At the HSE06 level, lithium incorporated on the palladium sublattice (Li_Pd) (next to 6 Ge, 2 Ni and 2 Pt) in monoclinic PtPd2Ni5Ge8 in Pm, no. 6 (1 in every 4 substituted) shows a substitutional energy of 0.90 eV. According to r2SCAN, a (001)-oriented surface of tetragonal RuGeSi in P4/nmm, no. 129 (5.4 Å thin film) has a density of states within about 0.2 eV of the Fermi energy of 0.500 states/eV per atom. According to PET-OMat-S (machine-learned potential), monoclinic Cd3Zn3TeS3Se2 in Cm, no. 8 has a bulk elastic modulus of 51 GPa. According to HSE06, a (100)-oriented surface of orthorhombic CaPd2Sn in Pna21, no. 33 (11.2 Å thin film) has a computed energy band gap of 0.00 eV. According to r2SCAN+SOC, substitutional carbon (C_Sn) in diamond cubic tin (1 in every 32 substituted) has a density of states within about 0.4 eV of the Fermi energy of 0.104 states/eV per atom. According to r2SCAN+SOC, a (11-20)-oriented surface of rhombohedral BaPd2Ga in R-3m, no. 166 (8.8 Å thin film) has a vacuum work function of 3.10 eV. According to HSE06, orthorhombic CdHg2SSe2 in Cmc21, no. 36 has a computed energy band gap of 0.59 eV. According to optPBE-vdW, a (10-10)-oriented surface of trigonal Co2Ni2Cu in P-3m1, no. 164 (4.3 Å thin film) has a vacuum work function of 4.67 eV.